formula	symmetry	case	functional	result	expt.
ordered Sc0.25Al0.75N	P3m1, #156	-	DFT-r2SCAN	computed minimum direct energy gap 3.461 eV	-
WC-type tantalum(IV) carbide	-	-	DFT-PBE	D_calc 13.78 g/cm^3; ⟨dNN⟩ 2.277 Å; cell length a 3.053 Å; lattice parameter c 2.882 Å; average distance from the C site to its 6 nearest neighbors 2.277 Å	TaC (fcc, Fm-3m): density 14.5 g/cm³
Ta4Ru2C3N3	P-62m, #189	(10-10)-plane biaxial strain: +3%, cell clamped out of plane	PET-OMAD-S (machine-learned potential)	E_strain 40.58 meV/atom; mean in-plane stress σ∥ (positive = tensile) 19.06 GPa	-
Ga3P2Sb	I-4m2, #119	-	DFT-PBEsol	C33 111.7 GPa; C44 51.13 GPa; Poisson's ratio (Voigt–Reuss–Hill average) 0.250; empirically estimated Vickers hardness 6.433 GPa; polycrystalline longitudinal sound velocity 5.163 km s⁻¹; polycrystalline shear wave velocity 2.981 km s⁻¹	-